DFT results

Al(CH₂CHCH₂)I₂ adsorbed on CoAl(110) exposing both Al and Co atoms | rev-vdW-DF2 (remark: an adsorbate has partly split; close to its periodic image, so may depend on the cell's size; some starts fell apart, so it may be short-lived) | d_min(Al–Co), adsorbate Al to surface Co 2.37 angstrom | shortest Al(adsorbate)–Al(surface) bond length 2.54 angstrom | d_min(C–Co), adsorbate C to surface Co 2.01 angstrom | d_min(C–Al), adsorbate C to surface Al 2.43 angstrom | d_min(H–Co), adsorbate H to surface Co 1.77 angstrom | d_min(I–Co), adsorbate I to surface Co 2.62 angstrom